Calculated properties

Within GGA-PBE, VNbZr2Hf2N6 (P3m1, #156) (2/2 SL) is found to have a density ρ of 9.445 g cm⁻³, a nearest-neighbor distance averaged over all atoms of 2.217 Å, an a of 3.186 Å, a unit-cell parameter c of 30.70 Å, an average distance from V to its 6 nearest neighbors of 2.164 Å and an average distance from Nb to its 6 nearest neighbors of 2.243 Å.

BaNi2AsP (Cmme) (2 + 2 superlattice) was studied in GGA-PBE, where its density ρ equals 6.107 g cm⁻³, its nearest-neighbor distance averaged over all atoms equals 2.500 Å, its a equals 5.734 Å, its unit-cell edge length b equals 11.91 Å, its unit-cell parameter c equals 11.48 Å and its average distance from P to its 4 nearest neighbors equals 2.246 Å.

RhCo (P4/nmm, #129) (2/2 SL) was studied in GGA-PBE, where its density ρ equals 10.67 g cm⁻³, its nearest-neighbor distance averaged over all atoms equals 2.533 Å, its a equals 2.653 Å, its unit-cell parameter c equals 7.157 Å, its average distance from Co to its 12 nearest neighbors equals 2.573 Å and its average distance from Rh to its 12 nearest neighbors equals 2.655 Å.

Within GGA-PBEsol, H2Cd2O2BrCl (P3m1) (2 + 2 superlattice) is found to have a density ρ of 5.049 g cm⁻³, a nearest-neighbor distance averaged over all atoms of 1.739 Å, an a of 3.697 Å, a unit-cell parameter c of 20.80 Å, an average distance from Cl to its 6 nearest neighbors of 2.694 Å and an average distance from Br to its 6 nearest neighbors of 2.787 Å.